| compound | system | theory | remark | decadic logarithm of the forward rate coefficient in s⁻¹ at 200 °C | decadic logarithm of the forward rate coefficient in s⁻¹ at 300 °C | decadic logarithm of the forward rate coefficient in s⁻¹ at 400 °C | log10 of the reverse rate constant in s⁻¹ at 300 °C, per site at unit coverages | log10 γ (reaction probability per gas-phase collision with the surface, no blocking by the layer, 300 °C) |
|---|---|---|---|---|---|---|---|---|
| surface reaction CO2(a) → CO(a) + O(a) on Ir(111) at a pre-existing CO coverage of 7.8 nm⁻² | 1.03 nm² cell | harmonic transition-state theory on rev-vdW-DF2 | this method missed its lab check on clean surfaces' barriers; the layer rearranges into a higher form than its reference, and a lower one may exist | 1.4 | 3.1 | 4.3 | 4.2 | -10.2 |